DFT results

With TM, we obtain for Cd4Zn3S5Te2 (R3m) (remark: doubtful: it includes the strain energy of another functional's geometry) a formation enthalpy of -0.49 eV per atom.